Task: estimate the r2SCAN+D3(BJ) result for pilsenite (Bi4Te3) (space group R-3m) (under 1.5 GPa pressure).
Answer: lowest optical phonon at the zone centre (negative if imaginary) 29.45 cm⁻¹

Q: What does HSE06 give for cubic lithium tetraselenophosphate (space group P-43m)?
A: The lowest optical phonon at the zone centre (negative if imaginary) is 62.58 cm⁻¹.

Q: What does rigid-ion Morse (force field) give for monoclinic gadolinium disilicate (space group C2/m)?
A: The lowest optical phonon at the zone centre (negative if imaginary) is 92.54 cm⁻¹.

Q: What does PBEsol give for rhombohedral MgCd3SeTe3 (space group R3m)?
A: The lowest optical phonon at the zone centre (negative if imaginary) is 23.73 cm⁻¹.

Q: What does HSE06 give for tetragonal BaCaCu (space group P4/nmm)?
A: The lowest optical phonon at the zone centre (negative if imaginary) is 28.32 cm⁻¹.

Q: What does PBEsol give for cubic Sr8Co3Ru (space group Pm-3m)?
A: The lowest optical phonon at the zone centre (negative if imaginary) is -43.63 cm⁻¹.

Q: What does PBEsol give for trigonal In3P2 (space group P-3m1)?
A: The lowest optical phonon at the zone centre (negative if imaginary) is 72.75 cm⁻¹.

Q: What does PBEsol give for tetragonal RuCu8 (space group I4/mmm)?
A: The lowest optical phonon at the zone centre (negative if imaginary) is 144.0 cm⁻¹.